DFT results

## amorphous Si$_{3}$N$_{4}$ with areal densities of 4.3 × 10¹⁴ NH$_{2}$/cm² and 4.3 × 10¹⁴ NH/cm², O atom (bonded to 2 O) of intact adsorbed O3, surface concentration Γ = 0.86 nm⁻²
r2SCAN on r2SCAN+rVV10 geometries results
remark: one small patch, and a learned potential made the glass; the surface is metastable, as it has a lower form; at best metastable, as a reacted form is lower
Bader charge of O (ground state): -0.09 e

## rutile SnO$_{2}$, Si substituting for Sn ($\mathrm{Si_{Sn}}$), charge 0, atom: O with 1 Si at 1.88 Å and 2 Sn at 2.11 Å, 1.9 Å from the defect
r2SCAN meta-GGA results
Bader charge of O (ground state): -1.38 e
change in the Bader charge of O (from the perfect crystal): -0.09 e

## Mo(110)-(2×1) with 0.5 ML of O in threefold hollow sites, surface O atom (bonded to 3 Mo, and to Al of the adsorbate; 0.1 Å above the adsorbate-free surface's top heavy atom) beside intact adsorbed AlMe3, surface concentration Γ = 0.89 nm⁻²
r2SCAN on r2SCAN+rVV10 geometries results
remark: at best metastable, as a reacted form is lower
Bader charge of O (ground state): -1.34 e
Bader charge of O (with the core hole, counting its charge): -0.88 e

## alpha-quartz SiO$_{2}$ (P3$_{2}$21, #154), Al–vacancy complex ($\mathrm{Al_{Si}}$–$\mathrm{V_{O}}$), charge +1, atom: O with 3 Si at 1.77 to 1.82 Å, 1.8 Å from the defect
r2SCAN meta-GGA results
Bader charge of O (ground state): -1.66 e
change in the Bader charge of O (from the perfect crystal): -0.04 e

## monoclinic HfO$_{2}$, interstitial N atom ($\mathrm{N_{i}}$), charge state +3
r2SCAN meta-GGA results
Bader charge of O (one atom 2.9 Å from the defect's centre): -1.34 e
Bader charge of Hf (one atom 2.9 Å from the defect's centre): 2.64 e
Bader charge of Hf (one atom 3.0 Å from the defect's centre): 2.62 e
Bader charge of O (mean over 2 atoms 3.1 Å from the defect's centre): -1.33 e
Bader charge of O (one atom 3.2 Å from the defect's centre): -1.34 e
Bader charge of Hf (mean over 2 atoms 3.3 Å from the defect's centre): 2.65 e

## clean α-Al$_{2}$O$_{3}$(0001), surface O atom (bonded to 5 Al; 2.2 Å below the adsorbate-free surface's top heavy atom) beside reacted ZnMe2 (split into CH3Zn (on O) and CH3 (on Al)), surface concentration Γ = 0.73 nm⁻²
r2SCAN on r2SCAN+rVV10 geometries results
remark: other products may be lower
Bader charge of O (ground state): -1.70 e
Bader charge of O (with the core hole, counting its charge): -0.99 e

## ordered Hf$_{0.5}$Zr$_{0.5}$O$_{2}$ (Pc, #7), Si–Si complex ($\mathrm{Si_{Hf}}$–$\mathrm{Si_{Hf}}$), ferroelectric orthorhombic phase with alternating (001) planes of Hf and Zr, q = 0
r2SCAN meta-GGA results
Bader charge of O (one atom 3.2 Å from the defect's centre): -1.46 e
Bader charge of O (one atom 3.5 Å from the defect's centre): -1.30 e
Bader charge of O (one atom 3.6 Å from the defect's centre): -1.50 e
Bader charge of O (one atom 3.7 Å from the defect's centre, the lower in value of 2 sorts there): -1.41 e
Bader charge of O (one atom 3.7 Å from the defect's centre, the higher in value of 2 sorts there): -1.24 e
Bader charge of Hf (one atom 4.3 Å from the defect's centre): 2.64 e

## InGaZnO$_{4}$ (amorphous, 6.9 surface OH per nm²), surface O atom (bonded to H and In, and to Zr of the adsorbate; donating an H bond to O; level with the adsorbate-free surface's top heavy atom) beside the adsorbed product of the step O-ZrCl3* + H2O → O-ZrCl2(OH)* + HCl (earlier: ZrCl4 binds at O-H and loses Cl as HCl), surface concentration Γ = 0.86 nm⁻²
r2SCAN on r2SCAN+rVV10 geometries results
remark: one small patch, and a learned potential made the glass; the surface is metastable, as it has a lower form; the product may have lower forms
Bader charge of O (ground state): -1.32 e
Bader charge of O (with the core hole, counting its charge): -0.81 e

## one oxygen atom introduced into the amorphous WSi$_{2}$ structure, in one cell, at the highest saddle of the easiest endless path, with nearby atoms Si 1.63, W 2.09, Si 2.14 Å away
r2SCAN meta-GGA results
remark: a learned potential made the glass
Bader charge of O: -1.51 e
rough partial volume of O: 14.8 Å³
largest displacement of a host atom (one of Si): 0.75 Å

## rutile GeO$_{2}$, interstitial H atom ($\mathrm{H_{i}}$), charge +1, atom: O with 1 H at 0.99 Å and 3 Ge at 2.01 to 2.06 Å, 1.0 Å from the defect
r2SCAN meta-GGA results
Bader charge of O (ground state): -1.30 e
change in the Bader charge of O (from the perfect crystal): -0.01 e

## ZrSiO$_{4}$ (I4$_{1}$/amd, #141), interstitial H atom ($\mathrm{H_{i}}$), charge state +1
r2SCAN meta-GGA results
Bader charge of O (one atom 1.0 Å from the defect's centre): -1.48 e
Bader charge of O (one atom 1.9 Å from the defect's centre): -1.50 e
Bader charge of Si (one atom 2.2 Å from the defect's centre): 3.18 e
Bader charge of O (one atom 2.3 Å from the defect's centre): -1.49 e
Bader charge of O (mean over 2 atoms 2.4 Å from the defect's centre): -1.49 e
Bader charge of O (one atom 2.5 Å from the defect's centre): -1.49 e

## TiN(001)/a-ZrO$_{2}$/TiN(001) stack with 5.2 extra O atoms per nm², O atom (bonded to 1 Ti at 1.87 Å and 2 Zr at 2.14 to 2.25 Å; 2.0 Å into the amorphous ZrO2 from the electrode's outer plane) in a stack
r2SCAN meta-GGA results
remark: one small model of the interface
Bader charge of O (ground state): -1.27 e
gain of electrons on the atom with a core hole (in the bands within about 1 eV of the Fermi level): 0.00